Calculated properties

crystal & symmetry & case & method & remark & magnetic moment [μB/atom] \\
\hline
CoCu4 & C2/m & (100) surface, 7.3 Å film & DFT (PBEsol) & - & 0.3 \\
Ta2TiVO8 & Cm & - & rev-vdW-DF2 & - & 0.2 \\
Al$_{4}$Co$_{6}$TiTa & Pmm2 & - & DFT (PBE) & - & 0.3 \\
Cr & - & (001) film, about 10 Å thick, with Mn for the outermost Cr & DFT (PBE) & doubtful & 0.8 \\
Ag$_{3}$V & Pm$\bar{3}$m & - & DFT-LDA & - & 0.9 \\
CuCo(11$\bar{2}$0) & P$\bar{6}$m2 & 4.9 Å thin film & DFT (PBEsol) & - & 0.9 \\
Mn$_{2}$BaP$_{2}$(101) & I4/mmm & 7.2 Å thin film & vdW-DF-C09 & - & 0.8 \\
FeMnBi$_{2}$O$_{6}$ & R3 & - & DFT (PBEsol) & - & 0.7 \\
Ni2Ga2S4Br3Cl & - & sheet & HSE06 hybrid DFT & doubtful: a missing or small moment may come from starting with too little spin, or none & 0.0 \\
CoTiGe & P$\bar{6}$2m & - & DFT (PBEsol) & - & 0.1 \\
VMnO$_{4}$(001) & P2$_{1}$/c & 4.9 Å thin film & DFT (PBE) & - & 0.7 \\
FeCo2Ni5 & Pm & - & DFT (PBEsol) & - & 1.1 \\
KCrS2 & R-3m & (11-20) surface, 3.6 Å film & DFT (PBEsol) & - & 0.8 \\
MnRuO$_{4}$(010) & Cmmm & 12.8 Å thin film & DFT (PBE) & doubtful: the run may have ended in a false, metastable or unconverged electronic or spin state & 0.5 \\
FeSi & - & (10-10) film, about 7 Å thick & DFT (PBE) & - & 0.5 \\
L10 FeNi(101) & - & 6.2 Å thin film & DFT (PBE) & - & 1.7 \\